{"formula": "Mo₄SnGeC₂", "sg": "P6̄m2", "case": "on the lattice of Mo4AlGeC2", "xc": "DFT-r2SCAN", "N(E) within ~0.2 eV of EF [states/eV per atom]": 0.537}
{"formula": "lutetium hafnium nitride LuHfN", "sg": "P6̄m2", "case": "on the lattice of ScHfN", "xc": "rMS-RPBEl", "N(E) within ~0.2 eV of EF [states/eV per atom]": 0.345}